crystal; case; theory; remark; result
Ta on Ru's site in amorphous Ru72B28; mean over sites; RPBE on r²SCAN geometries; "not checked against measurements; a learned potential made the glass; only 2 sites gave a value; sites were chosen for an easy hop of the host's atom"; Em (hop into adjacent Ru vacancy) 0.73 eV
Sb on Ru's site in amorphous Ru50Zr50; mean over sites; PBEsol on r²SCAN geometries; "not checked against measurements; a learned potential made the glass; sites were chosen for an easy hop of the host's atom"; Em (hop into adjacent Ru vacancy) 0.93 eV
Ga on Ru's site in amorphous Ru46W28N26; mean over sites; RPBE on r²SCAN geometries; "not checked against measurements; a learned potential made the glass; only 1 site gave a value; sites were chosen for an easy hop of the host's atom"; "Em (hop into adjacent Ru vacancy) 0.14 eV; vacancy-hop activation energy relative to Ru self-diffusion (migration barrier difference minus binding energy) -0.58 eV"
substitutional Pd on the Ru site in amorphous Ru37Ta37N26; unweighted average over sites; PBEsol on r²SCAN geometries; "not checked against measurements; a learned potential made the glass; some hops end in hardly any well; only 2 sites gave a value; sites were chosen for an easy hop of the host's atom"; "Em (hop into adjacent Ru vacancy) 0.83 eV; vacancy-hop activation energy relative to Ru self-diffusion (migration barrier difference minus binding energy) -0.60 eV"
substitutional In on the Ru site in amorphous Ru72B28; unweighted average over sites; PBEsol on r²SCAN geometries; "not checked against measurements; a learned potential made the glass; only 1 site gave a value; sites were chosen for an easy hop of the host's atom"; Em (hop into adjacent Ru vacancy) 0.33 eV